Simulation summary

| formula | space group | system | functional | mean outward shift of the defect site's first shell of neighbours [Å] | largest shift of a host atom [Å] |
|---|---|---|---|---|---|
| YSc2InN4 | No. 160 | neutral In on the Y site, 32-atom host supercell | GGA-PBEsol | 0.003 | 0.034 |
| Ti2HfCN2 | No. 139 | neutral Hf on the Ti site, 30-atom host supercell | GGA-PBE | 0.028 | 0.067 |